With DFT (PBEsol), we obtain for Ga3AlPAs3 (space group R3m, No. 160) ((11-20) in-plane biaxial strain of +2.4%) (remark: without LO-TO splitting) a highest phonon wavenumber at q = 0 (without LO–TO splitting) of 358 1/cm.
Calculations on RaSnCl5F (space group Cm, No. 8) with DFT (r2SCAN) yield an E_f of -2.07 eV atom⁻¹.
Calculations on Mg4Si3GeN8 (space group P1, No. 1) with PBEsol+D3(BJ) yield a calculated band gap Eg of 3.72 eV.
Calculations on In4NAs3 (space group Amm2, No. 38) with r²SCAN+D3(BJ) yield a cell volume per atom of 24.5 Å³ per atom.